First-principles data

Within r2SCAN, Ti2Ir3Pt3 (Pmmm) is found to have a real part of the dielectric constant at a wavelength of 633 nm of 22 and an optical dielectric constant (imaginary part, 633 nm) of 47.
Ba6Sr8Ca (R-3) was studied in r2SCAN, where its closest Sr–Sr contact distance equals 4.01 Å, its shortest Ba–Sr distance equals 4.21 Å and its shortest Ba–Ca distance equals 4.23 Å.